Computed values

Y2Ir2Ga (Immm)
functional: r²SCAN
⟨q_Bader⟩(Y): 1.70 e
⟨q_Bader⟩(Ir): -1.76 e
⟨q_Bader⟩(Ga): 0.11 e

Ca2Cu2Zn3 (C2/m)
functional: r²SCAN
⟨q_Bader⟩(Ca): 1.33 e
⟨q_Bader⟩(Cu): -0.74 e
⟨q_Bader⟩(Zn): -0.40 e

Hf3RhPd2Ga3 (P-6)
functional: r²SCAN
⟨q_Bader⟩(Hf): 1.69 e
⟨q_Bader⟩(Rh): -1.77 e
⟨q_Bader⟩(Pd): -1.38 e
⟨q_Bader⟩(Ga): -0.18 e

Ru2O3F3 (R-3)
functional: r²SCAN
⟨q_Bader⟩(Ru): 2.12 e
⟨q_Bader⟩(O): -0.76 e
⟨q_Bader⟩(F): -0.66 e

Mn2As2O7 (C2/m)
functional: r2SCAN+U
⟨q_Bader⟩(Mn): 1.61 e
⟨q_Bader⟩(As): 2.89 e
⟨q_Bader⟩(O): -1.29 e

Ba(OH)Br·2H2O (P4/nmm)
functional: r2SCAN+rVV10
⟨q_Bader⟩(Ba): 1.62 e
⟨q_Bader⟩(O): -1.31 e
⟨q_Bader⟩(H): 0.62 e
⟨q_Bader⟩(Br): -0.78 e

Sc3AgGa3 (C2/m)
functional: r²SCAN
⟨q_Bader⟩(Sc): 1.52 e
⟨q_Bader⟩(Ag): -1.00 e
⟨q_Bader⟩(Ga): -1.19 e

Na2BaCd2Sn2 (R-3m)
functional: r²SCAN
⟨q_Bader⟩(Na): 0.78 e
⟨q_Bader⟩(Ba): 1.29 e
⟨q_Bader⟩(Cd): -0.27 e
⟨q_Bader⟩(Sn): -1.16 e

Y3BC3 (Cmcm)
functional: r²SCAN
⟨q_Bader⟩(Y): 1.84 e
⟨q_Bader⟩(B): 1.62 e
⟨q_Bader⟩(C): -2.38 e

CeMgSn2 (I-42m)
functional: r²SCAN
⟨q_Bader⟩(Ce): 1.30 e
⟨q_Bader⟩(Mg): 1.42 e
⟨q_Bader⟩(Sn): -1.36 e

Sn7TeBr12 (R-3)
functional: r2SCAN+rVV10
⟨q_Bader⟩(Sn): 1.12 e
⟨q_Bader⟩(Te): -0.75 e
⟨q_Bader⟩(Br): -0.59 e

C24H36CoN2O8 (P1)
functional: r2SCAN+rVV10
⟨q_Bader⟩(N): -1.07 e
⟨q_Bader⟩(H): 0.15 e
⟨q_Bader⟩(Co): 1.35 e
⟨q_Bader⟩(C): 0.23 e
⟨q_Bader⟩(O): -1.24 e